Simulation summary

When a foreign Sn atom on the (111) crystal face of Ir (space group Fm$\bar{3}$m, cubic) (Sn substituting for a surface-layer Ir atom at the foot of the close-packed B-type step (triangular microfacet) on unreconstructed vicinal (332), terrace width 12.5 Å, one Sn per 8.1 Å of step) is calculated with DFT-PBEsol, the Δz above the unrelaxed step-edge atoms is -1.81 Å, the lateral position relative to the bulk-terminated step edge (lower-terrace side positive) is 1.04 Å and the shortest Sn-Ir interatomic distance is 2.64 Å.